Computed values

| Crystal | Space group | Case | Theory | Remark | Result |
|---|---|---|---|---|---|
| cubic Ru | Fm-3m, No. 225 | Se_Ru at the (111) intrinsic stacking fault | PBEsol on rescaled r²SCAN geometries (VASP) | not checked against measurements; the reference site may not be converged | segregation energy at the site closest to the fault plane (negative = bound) 0.605 eV; E_seg at the most stable site near the fault, negative for binding -0.017 eV |
| 4H-SiC(0001) with a single hydrogen atom chemisorbed on each first-layer Si atom | - | etch step (*C)2SiF2 + HF(g) + H2O(g) → (*C)SiF3 + *CH + H2O(g) (HF breaking the Si-C back bond, with H2O as the proton's relay; once the site has reacted with 1 HF), 0.98 nm² surface cell | r²SCAN+rVV10 | not checked against measurements; on the hexagonally stacked one of this polytype's two terraces | ΔE_ads of the co-adsorbed reactant pair (negative if favorable) -0.76 eV |